formula; space group; system; method; remark; calculated energy band gap [eV]
Pt2Cu; Cmcm; (100) surface, 7.5 Å film; HSE06; -; 0.00
Al; -; (0001)-oriented film, roughly 14 Å in thickness, outermost Al sites occupied by In; PBEsol+SOC; -; 0.00
NiAg2Al5(11-20); R3m; d_slab = 5.7 Å; r2SCAN; -; 0.00
UCuBi2; P4/nmm; -; HSE06; not the ground state; 0.00
AgIn6Bi; P4/mmm; -; HSE06; -; 0.00
Ga3PAs2; Cc; (010) surface, 17.8 Å film; HSE06; -; 1.57
InAlS2; Ima2; -; HSE06; -; 1.81
TaWC2; -; (11-20)-oriented film, roughly 7 Å in thickness, outermost Ta sites occupied by Ti; PBEsol; -; 0.00
VRu3; P63/mmc; -; HISS; -; 0.00
Nb6Mo5Rh(001); Immm; d_slab = 20.3 Å; HSE12; -; 0.00
ScTiP; P4/nmm; -; rev-vdW-DF2; -; 0.00
CaPb2; Pnma; -; HSE06; -; 0.00
YAuBi2; -; (101) film, about 8 Å thick ({112} on the underlying tetragonal axes), with P for the outermost Bi; BEEF-vdW; -; 0.00
K3Sb2; C2/c; -; HSE06; -; 0.00
Mg2La2Sb2N(001); I4/mmm; d_slab = 8.0 Å; HSE06; -; 0.00
Ta2VC2; R-3m; -; HSE06; -; 0.00
Sc3ZnN(110); Cmcm; d_slab = 6.3 Å; HISS; -; 0.00
GeSiO4; Cmmm; -; evGW0@r2SCAN; -; 6.43
Ga4NAs2Sb; I-42m; (100) surface, 5.5 Å film; PBEsol; -; 0.00
MgI2; R-3m; 2D sheet, 2 layers thick; HSE06+D3; -; 4.55
Ga5N2As2Sb; R3m; (11-20) surface, 3.7 Å film; r2SCAN+D3(BJ); -; 1.98
Mg3Zn2; Immm; -; HSE06; -; 0.00
TiPdZn2(110); F-43m; d_slab = 10.8 Å; HSE06; -; 0.00
Ta3Mo; Imma; -; BEEF-vdW; -; 0.00